| compound | symmetry | functional | result |
|---|---|---|---|
| Ge1 Se2 Sr1 | Pmc21 | HSE06 | N_v*K* (electrons, HSE06) 1.2; HSE06 electron effective mass along the lightest direction 0.24 m_0; m_e* (HSE06, heaviest direction) 0.42 m_0; HSE06 minimum direct CB1–CB2 splitting near the CBM 0.42 eV; assured electron Fermi-surface complexity factor N_v*K* at the HSE06 level 1.2; assured m*_DOS,e (HSE06) 0.36 m_0 |
| Ga2 O4 Pb1 | Ama2 | HSE06 | N_v*K* (electrons, HSE06) 1.2; HSE06 electron effective mass along the lightest direction 0.71 m_0; m_e* (HSE06, heaviest direction) 1.28 m_0; HSE06 minimum direct CB1–CB2 splitting near the CBM 0.57 eV; assured electron Fermi-surface complexity factor N_v*K* at the HSE06 level 1; assured m*_DOS,e (HSE06) 0.83 m_0 |
| Ge1 Ra1 S3 | P21/c | HSE06 | N_v*K* (electrons, HSE06) 4.1; HSE06 electron effective mass along the lightest direction 0.45 m_0; m_e* (HSE06, heaviest direction) 2.27 m_0; HSE06 minimum direct CB1–CB2 splitting near the CBM 0.10 eV; assured electron Fermi-surface complexity factor N_v*K* at the HSE06 level 4.1; assured m*_DOS,e (HSE06) 2.46 m_0 |
| Ca1 Ga2 O7 Sb2 | R32 | HSE06 | N_v*K* (electrons, HSE06) 7.3; HSE06 electron effective mass along the lightest direction 0.60 m_0; HSE06 minimum direct CB1–CB2 splitting near the CBM 1.23 eV; assured electron Fermi-surface complexity factor N_v*K* at the HSE06 level 7.3; assured m*_DOS,e (HSE06) 3.40 m_0; HSE06 minimum same-k energy spacing from the lowest conduction band to the next near the conduction band minimum (up to 5 eV) 1.23 eV |
| Zn3BeSe4 | P-43m | HSE06 | N_v*K* (electrons, HSE06) 1; HSE06 electron effective mass along the lightest direction 0.17 m_0; m_e* (HSE06, heaviest direction) 0.17 m_0; HSE06 minimum direct CB1–CB2 splitting near the CBM 0.73 eV; assured electron Fermi-surface complexity factor N_v*K* at the HSE06 level 1; assured m*_DOS,e (HSE06) 0.16 m_0 |
| InGaN2 | I-42d | HSE06 | N_v*K* (electrons, HSE06) 0.9; HSE06 electron effective mass along the lightest direction 0.13 m_0; m_e* (HSE06, heaviest direction) 0.13 m_0; HSE06 minimum direct CB1–CB2 splitting near the CBM 2.44 eV; assured electron Fermi-surface complexity factor N_v*K* at the HSE06 level 0.9; assured m*_DOS,e (HSE06) 0.13 m_0 |
| ordered MgGeAs0.5P1.5 | C2 | HSE06 | N_v*K* (electrons, HSE06) 1.4; HSE06 electron effective mass along the lightest direction 0.34 m_0; m_e* (HSE06, heaviest direction) 0.40 m_0; HSE06 minimum direct CB1–CB2 splitting near the CBM 0.15 eV; assured electron Fermi-surface complexity factor N_v*K* at the HSE06 level 1; assured m*_DOS,e (HSE06) 0.36 m_0 |
| GaGeSe | R-3m | HSE06 | N_v*K* (electrons, HSE06) 0.9; HSE06 electron effective mass along the lightest direction 0.11 m_0; m_e* (HSE06, heaviest direction) 0.13 m_0; HSE06 minimum direct CB1–CB2 splitting near the CBM 1.02 eV; assured electron Fermi-surface complexity factor N_v*K* at the HSE06 level 0.9; assured m*_DOS,e (HSE06) 0.12 m_0 |
| ordered GeTe0.75Se0.25 | P2/c | HSE06 | N_v*K* (electrons, HSE06) 8.9; HSE06 electron effective mass along the lightest direction 0.05 m_0; m_e* (HSE06, heaviest direction) 1.11 m_0; HSE06 minimum direct CB1–CB2 splitting near the CBM 0.01 eV; assured electron Fermi-surface complexity factor N_v*K* at the HSE06 level 6.8; assured m*_DOS,e (HSE06) 0.40 m_0 |
| wurtzite-derived ZnSiN2 | - | HSE06 | N_v*K* (electrons, HSE06) 1; HSE06 electron effective mass along the lightest direction 0.34 m_0; m_e* (HSE06, heaviest direction) 0.39 m_0; HSE06 minimum direct CB1–CB2 splitting near the CBM 1.9 eV; assured electron Fermi-surface complexity factor N_v*K* at the HSE06 level 1; assured m*_DOS,e (HSE06) 0.35 m_0 |
| zinc blende GaN | F-43m | HSE06 | N_v*K* (electrons, HSE06) 1; HSE06 electron effective mass along the lightest direction 0.20 m_0; m_e* (HSE06, heaviest direction) 0.20 m_0; assured electron Fermi-surface complexity factor N_v*K* at the HSE06 level 1; assured m*_DOS,e (HSE06) 0.20 m_0 |